Simulation summary

an α-In2Se3-type monolayer of In2Se3, at +2% biaxial strain, in a form that is polar, but stacked as AbBaC, on the polar form's lattice / r2SCAN meta-GGA (remark: not checked against measurements) / energy relative to the polar form: 4.27 meV per 5-atom cell